First-principles data

ordered WSi1.5Ge0.5 (space group Amm2) by GGA-PBE → volume 14 Å³/atom